Computed values

crystal; symmetry; case; theory; mean distance to the nearest neighbour [Å]; shortest distance from Pt to its first shell of neighbours [Å]; longest distance from Pt to its first shell of neighbours [Å]
PdPtSi₂; Pmc2₁; +3% (001) biaxial strain, out-of-plane dimension fixed; PBEsol; 2.444; 2.428; 3.010